wz-ZnO:Na,B with 8.33% Na and 8.33% B as percentages of all cation sites (0 GPa, Zn₄₀Na₄B₄O₄₈ quasirandom supercell, single configuration) was studied in r2SCAN+rVV10, where its effective coordination number of Zn equals 3.8, its mean bond length of Zn equals 1.961 Å, its effective coordination number of Na equals 4.0, its mean bond length of Na equals 2.189 Å, its effective coordination number of B equals 3.2 and its mean bond length of B equals 1.421 Å.
Within r2SCAN+rVV10, planar-constrained hexagonal h-Zn₀.₆₇Mg₀.₃₃O doped with In on 8.33% of cation sites and charge-balanced by 4.17% cation vacancies (0 GPa, Zn₂₆Mg₁₆In₄O₄₈ quasirandom supercell, single configuration) is found to have an effective coordination number of Zn of 4.6, a mean bond length of Zn of 2.036 Å, an effective coordination number of Mg of 4.7, a mean bond length of Mg of 2.024 Å, an effective coordination number of In of 4.7 and a mean bond length of In of 2.105 Å.
Within r2SCAN+rVV10, planar-constrained hexagonal h-ZnO doped with Ge on 4.17% of cation sites and charge-balanced by 4.17% cation vacancies (0 GPa, Zn₄₄Ge₂O₄₈ quasirandom supercell, single configuration) is found to have an effective coordination number of Zn of 4.4, a mean bond length of Zn of 2.017 Å, an effective coordination number of Ge of 4.5, a mean bond length of Ge of 1.836 Å, an effective coordination number of O of 4.2 and a mean bond length of O of 2.003 Å.
Within r2SCAN+rVV10, zinc-doped ZrO₂, antipolar orthorhombic phase (Pbca), 3.12% of cation sites doped, 1.56% of oxygen sites vacant as compensation (film constrained in plane to the (001) net of the polar phase, biaxially strained by +2%, own lowest-energy orientation, alloy modeled by one Zr₃₁ZnO₆₃ SQS) is found to have an effective coordination number of Zn of 5.7, a mean bond length of Zn of 2.161 Å, an effective coordination number of Zr of 6.7, a mean bond length of Zr of 2.158 Å, an effective coordination number of O of 3.4 and a mean bond length of O of 2.156 Å.
Within r2SCAN+rVV10, planar-constrained hexagonal h-Zn₀.₆₇Mg₀.₃₃O doped with Al on 8.33% of cation sites and charge-balanced by 4.17% cation vacancies (0 GPa, Zn₂₆Mg₁₆Al₄O₄₈ quasirandom supercell, single configuration) is found to have an effective coordination number of Zn of 4.6, a mean bond length of Zn of 2.031 Å, an effective coordination number of Mg of 4.6, a mean bond length of Mg of 2.015 Å, an effective coordination number of Al of 4.4 and a mean bond length of Al of 1.843 Å.
Within r2SCAN+rVV10, zinc-doped Hf₀.₅Zr₀.₅O₂, antipolar orthorhombic phase (Pbca), 3.12% of cation sites doped, 1.56% of oxygen sites vacant as compensation (film constrained in plane to the (111) net of the polar phase, biaxially strained by 0%, own lowest-energy orientation, alloy modeled by one Zr₁₆Hf₁₅ZnO₆₃ SQS) is found to have an effective coordination number of Zn of 5.9, a mean bond length of Zn of 2.147 Å, an effective coordination number of Hf of 6.7, a mean bond length of Hf of 2.130 Å, an effective coordination number of Zr of 6.8 and a mean bond length of Zr of 2.151 Å.